Simulation summary

At the optB88-vdW//rev-vdW-DF2 level, cyclo-CH(CH3)CH2CH2CH2CH2 adsorbed on Ir(211) (remark: the same calculation in rev-vdW-DF2 missed its lab check on binding energies) shows a ΔG of adsorption at 200 °C and a pressure of 10 Pa, harmonic adsorbate model of 0.23 eV, a ΔG of adsorption at 300 °C and a pressure of 10 Pa, harmonic adsorbate model of 0.49 eV and a ΔG of adsorption at 400 °C and a pressure of 10 Pa, harmonic adsorbate model of 0.74 eV.
At the r²SCAN level, an O atom (bonded to 2 Ga and 1 Zn; 3.98 Å from the defect) at an O vacancy (charge 0; the missing O was bonded to 1 In, 1 Ga and 2 Zn; nearest metals Ga at 1.7 Å, In at 1.9 Å, Zn at 2.4 Å, Zn at 2.9 Å and Zn at 2.9 Å) in amorphous In-Ga-Zn oxide (In:Ga:Zn = 3:1:2) (remark: such values missed their lab check; a learned potential made the glass; includes a lasting rearrangement of the glass) shows an electric quadrupole coupling constant C_Q of the O-17 nucleus of 5.59 MHz and an EFG tensor asymmetry of 0.44.